PBE0-D3(BJ) gives the gas-phase reaction RuF3 → RuF2 + F a length of the Ru-F bond to the dissociating ligand before dissociation of 1.857 Å, a summed Wiberg-Mayer bond order to the departing ligand of 0.76, a reciprocal of the compliance constant of the bond that breaks of 408 N/m, a Bader charge of the leaving ligand in the reactant of -0.56 e and a vertical bond dissociation energy, electronic energy only of 323 kJ/mol.